- C6H2Cl3NO2 (P-1): r2SCAN + SOC r2SCAN gap with the coupling 2.66 eV
- CaTa2O(P4O13)(P2O7) (C2/m): r2SCAN + SOC r2SCAN gap with the coupling 3.68 eV
- K2CaNb2O7 (I4/mmm): r2SCAN + SOC r2SCAN gap with the coupling 1.93 eV
- YCu3Te3 (Pnnm): r2SCAN + SOC r2SCAN gap with the coupling 0.33 eV; vs observed: YCu3Te3 (trigonal, P-3): band gap = 0.72 eV (thermal gap from conductivity)
- CsBa2Ta3O10 (P4/mmm): r2SCAN + SOC r2SCAN gap with the coupling 2.46 eV
- AuSbSe (Pca21): r2SCAN + SOC r2SCAN gap with the coupling 0.39 eV
- C10H6N2O2 (P-1): r2SCAN + SOC r2SCAN gap with the coupling 2.02 eV
- GeAs4Te7 (P-3m1): r2SCAN + SOC r2SCAN gap with the coupling 0.14 eV